We ran DFT-PBEsol on CoFe (space group Pnma, No. 62) (at the lattice parameters of TiCo) and found that its average nearest-neighbor distance is 2.368 Å and its ⟨d⟩ from the Fe site to its 11 NNs is 2.629 Å.
We ran DFT-r2SCAN on Sc$_6$Se$_4$Te (space group C2/m, No. 12) (at the lattice parameters of Sc$_6$TeS$_4$) and found that its average nearest-neighbor distance is 2.619 Å and its ⟨d⟩ from the Se site to its 6 NNs is 2.631 Å.
We ran DFT-r2SCAN on AsGaRh$_5$ (space group P4/mmm, No. 123) (at the lattice parameters of Pt$_5$GaAs) and found that its average nearest-neighbor distance is 2.610 Å and its average distance from the Rh site to the atoms in its nearest-neighbour shell is 2.739 Å.
We ran DFT-r2SCAN on Al$_4$V$_2$Y (space group I4/mmm, No. 139) (at the lattice parameters of YTi$_2$Al$_4$) and found that its average nearest-neighbor distance is 2.737 Å and its ⟨d⟩ from the V site to its 10 NNs is 2.808 Å.
We ran DFT-PBEsol on NaO$_9$Rb$_2$Ta$_3$ (space group P$\bar{3}$m1, No. 164) (at the lattice parameters of K$_2$NaTa$_3$O$_9$) and found that its average nearest-neighbor distance is 2.150 Å and its ⟨d⟩ from the Rb site to its 12 NNs is 2.819 Å.
We ran DFT-HSE06 on Zn2Hg2SSe2Te (space group Amm2) (on the lattice of Zn2Cd2SSe2Te) and found that its average nearest-neighbor distance is 2.502 Å and its ⟨d⟩ from the Hg site to its 4 NNs is 2.671 Å.
When Br$_2$HfS$_2$ (space group C2/m, No. 12) (+4.5% biaxial (001) strain at constant perpendicular cell length) is calculated with HSE06+D3, the average nearest-neighbor distance is 2.432 Å, the shortest S nearest-neighbour distance is 2.049 Å and the largest S–ligand distance in the first coordination shell is 2.049 Å.
When HfSnMgN (space group Cmcm) (on the lattice of HfSnZnN) is calculated with r²SCAN+rVV10, the average nearest-neighbor distance is 2.219 Å and the ⟨d⟩ from the Mg site to its 2 NNs is 2.592 Å.
When Cu$_5$In$_2$ (space group Cccm, No. 66) (at the lattice parameters of Ag$_5$In$_2$) is calculated with DFT-r2SCAN (remark: doubtful: a control may not isolate what it is meant to, or may not be quite as described), the average nearest-neighbor distance is 2.626 Å and the average distance from the Cu site to the atoms in its nearest-neighbour shell is 2.880 Å.
We ran DFT-r2SCAN on Ta3Cr5 (space group Cmmm) (+3% uniaxial strain along [010], other dimensions held) and found that its average nearest-neighbor distance is 2.600 Å, its shortest Cr nearest-neighbour distance is 2.575 Å and its largest Cr–ligand distance in the first coordination shell is 3.143 Å.
When Al$_4$Cu$_2$Pt (space group C2/m, No. 12) (at the lattice parameters of CoCu$_2$Al$_4$) is calculated with DFT-r2SCAN, the average nearest-neighbor distance is 2.543 Å and the ⟨d⟩ from the Pt site to its 12 NNs is 2.688 Å.
We ran DFT-PBEsol on Ba$_2$IrO$_6$Pd (space group Fm$\bar{3}$m, No. 225) and found that its average nearest-neighbor distance is 2.158 Å.
We ran DFT-r2SCAN on Pt2Ni3Pb4 (space group P3m1) (on the lattice of Pt2Ni3Sn4) and found that its average nearest-neighbor distance is 2.586 Å and its average distance from the Pb site to the atoms in its nearest-neighbour shell is 2.704 Å.
When a 2D form of bismuth oxide bromide is calculated with DFT-r2SCAN, the average nearest-neighbor distance is 2.617 Å, the distance between the outermost atomic planes is 5.707 Å, the unit-cell edge length a is 3.918 Å and the ⟨d⟩ from the Br site to its 8 NNs is 3.329 Å.
We ran DFT-r2SCAN on GaNiZr (space group P$\bar{6}$2m, No. 189) (at the lattice parameters of TiNiGa) and found that its average nearest-neighbor distance is 2.468 Å and its ⟨d⟩ from the Zr site to its 13 NNs is 2.786 Å.
When S$_3$Se$_5$W$_4$ (space group Cm, No. 8) (under uniaxial strain of +1.5% in the [010] direction, other dimensions fixed) is calculated with r²SCAN+D3(BJ), the average nearest-neighbor distance is 2.456 Å, the shortest S nearest-neighbour distance is 2.397 Å and the largest S–ligand distance in the first coordination shell is 2.418 Å.